Calculated properties

## LaGa3O6 (space group #33)
r2SCAN results
formation enthalpy: -2.49 eV/atom

## ScNbOSe2 (space group #166)
r²SCAN+rVV10 results
formation enthalpy: -2.10 eV/atom

## Fe2AlB2 (space group #141)
r2SCAN results
formation enthalpy: -0.31 eV/atom

## YbNbSiO5 (space group #2)
r2SCAN results
formation enthalpy: -3.05 eV/atom